## Hf-Fe-Ir-In compound HfFeIrIn in F-43m, +2.4% biaxial strain in the (110) plane
DFT-HSE06 results
V/N: 17 Å³/atom

## BaCO3 in R3m, -1% biaxial strain in the (0001) plane
r²SCAN+rVV10 results
remark: doubtful: it relaxed to a cell whose proportions differ from the given one's by over 8%
strain energy per atom: 0.830 meV/atom
average in-plane stress (σxx + σyy)/2 (tensile > 0): -0.949 GPa

## HfTaNb in I4mm
DFT-PBEsol results
computed band gap: 0.0 eV

## Br2Se2Zr in C2/m, -3.6% biaxial strain in the (001) plane, other dimensions held
HSE06+D3 results
computed lowest direct band-gap energy E_dir: 2.083 eV
strain energy per atom: 22.16 meV/atom
average in-plane stress (σxx + σyy)/2 (tensile > 0): -3.684 GPa

## Sr2PtH4 in I4/mmm
DFT-PBEsol results
computed lowest direct band-gap energy E_dir: 1.275 eV

## scandium silver selenide ScAgSe2 in R3m
DFT-PBEsol results
remark: without LO-TO splitting
highest phonon wavenumber at q = 0 (without LO–TO splitting): 278 cm^-1

## zinc indium aluminum sulfide ZnInAlS4 in I-4
DFT-r2SCAN results
V/N: 23 Å³/atom

## ordered Cs0.6Li0.4Cl in Imm2, on the lattice of Cs3Li2Br5
DFT-r2SCAN results
remark: without LO-TO splitting
highest phonon wavenumber at q = 0 (without LO–TO splitting): 368 cm^-1